{"formula": "HfZrO4", "sg": "P-4m2", "case": "at 4 GPa", "xc": "HSE06@PBE", "computed minimum direct band gap [eV]": 6.428}